First-principles data

Mg$_3$ZnO [#221] by r2SCAN-L → volume 14.8 Å³/atom
Be$_2$Zr [#191] by HSE06 → volume 13.5 Å³/atom